formula; symmetry; functional; bulk modulus [GPa]
CCa3Mg; Pm-3m; hybrid DFT (HSE06); 38